First-principles data

CCO on Al/Cu-terminated η2-CuAl(001) (axis setting b < c < a)
functional: rev-vdW-DF2
closest C(ads)–Al(surf) contact: 2.07 angstrom
closest O(ads)–Al(surf) contact: 1.96 angstrom
d(C–C) in the adsorbate: 1.27 angstrom
r(C–O) within the adsorbate: 1.24 angstrom

ZrSi2 in Cmcm, Cl on Si's site near Si on Zr's site
functional: RPBE
remark: not checked against measurements
formation energy relative to that of off-center Cl on Zr's site: -0.32 eV

titanium(IV) carbide in Fm-3m, N bound to the Ti vacancy, 5 Ti adjacent to N, host C shifted off the ideal sites, including the cost of creating the vacancy, N supplied by NH3 with H2 evolution, pure Ti as reference for the removed atom
functional: DFT (r2SCAN)
remark: not checked against measurements
heat of solution without zero-point correction: 5.20 eV
E_sol (with ZPE): 4.78 eV

C at a subsurface interstitial position under TiN(100), C areal density 1.4 nm⁻², energetically preferred site between 2.15 and 4.3 Å deep
functional: r²SCAN+rVV10 on rescaled rev-vdW-DF2 geometries
remark: the same calculation in rev-vdW-DF2 missed its lab check on pure metals; a host atom moved far off its site; reference state: run without spin, though it may be magnetic
energy relative to the C adatom: 2.69 eV

bare Mo(110), band of the C-C stretch of CH bonded to two C and Mo (mixed with the C-C stretch of CH bonded to two C and two Mo; bend of CH bonded to two C and two Mo; one mode per cell) at the reacting site after the step RuCp2 → Ru(C5H5)* + C5H5*, 1.1 nm² cell
functional: r²SCAN+rVV10
remark: such values missed their lab check in r2SCAN+rVV10; the product may have lower forms
harmonic frequency: 996 cm⁻¹
harmonic wavenumber ν̃ of the deuterated analogue (D instead of H): 930 cm⁻¹

non-crystalline In–Ga–Zn oxide with [In]:[Ga]:[Zn] = 5:1:3, O atom (bonded to 1 In, 1 Ga and 1 Zn; 2.81 Å from the defect) at an O vacancy holding one H (charge +1; as H on metal; the missing O was bonded to 2 In and 2 Zn; nearest metals Zn at 1.9 Å, Zn at 2.0 Å, In at 2.2 Å, In at 2.4 Å and Ga at 3.3 Å)
functional: HSE06 on r²SCAN geometries
remark: such values missed their lab check; a learned potential made the glass
electric quadrupole coupling constant C_Q of the O-17 nucleus: 4.77 MHz

SiH3SiH2 on Mo3Si(110) with Si termination and an F precoverage of 14.8 per nm², periodic surface cell of 1.35 square nanometres
functional: r²SCAN+rVV10//rev-vdW-DF2
remark: the same calculation in rev-vdW-DF2 missed its lab check on clean surfaces; the surface itself rearranges; the layer rearranges into a higher form than its reference, and a lower one may exist; an adsorbate has partly split; the layer has a lower arrangement that the search missed; may include a further rebuilding of the surface
coverage-induced change in adsorption energy from the clean surface (positive if weaker): 1.84 eV

the reaction Ru(CH2CHCHCH2)(CO)3(g) + 0.6136 chd(g) → Ru(s) + 21/22 C6H6(g) + 19/22 CH2CHCHCH2(g) + 3/2 CO2(g), chd: 1,3-cyclohexadiene
functional: RPBE//rev-vdW-DF2
remark: this method missed its lab check, putting depositions too far uphill
electronic energy of reaction: -1.15 eV
reaction free energy ΔG(T = 200 °C, p_i = 1 bar for each gas): -2.13 eV
reaction free energy ΔG(T = 300 °C, p_i = 1 bar for each gas): -2.33 eV
reaction free energy ΔG(T = 400 °C, p_i = 1 bar for each gas): -2.52 eV